First-principles data

crystal & space group & theory & lowest optical phonon frequency at Γ (imaginary shown as negative) [cm⁻¹] \\
\hline
Al1 In1 O3 & R3c & PBEsol & 144.3 \\